Computed values

At the HSE03 level, wurtzite tin carbide (input structure: wurtzite (B4)) shows a calculated E_g of 1.58 eV. At the PBE0@PBE level, trigonal Li2AgF3 (space group P-3m1, #164) shows a calculated E_g of 4.63 eV. At the PBEsol0 level, cubic InB3P4 (space group P-43m, #215) shows a calculated E_g of 1.26 eV. According to PBEsol+D3, cubic aluminum nitride (AlN) (space group Fm-3m, #225) (under uniaxial strain of +2% in the [111] direction) has a calculated E_g of 4.22 eV. As measured, unstrained AlN (P63mc) has a band gap of 6.0 eV (direct). At the HSE06@PBE level, antifluorite potassium hexachloroplatinate shows a calculated E_g of 3.14 eV. According to DFT (PBEsol), Cd2Sn4S3Se3 (space group P2/m) (+3% biaxial strain in the (100) plane) has a calculated E_g of 0.00 eV. At the hybrid DFT (HSE06) level, cubic perovskite strontium titanate (ε = +2.4% along [110], all other strain components zero) shows a calculated E_g of 3.20 eV. Measurements on unstrained SrTiO3 (Pm-3m) find a band gap of 3.2 eV (bulk). At the HSE06@PBE level, monoclinic InAl5N6 (space group Cm, #8) shows a calculated E_g of 3.60 eV.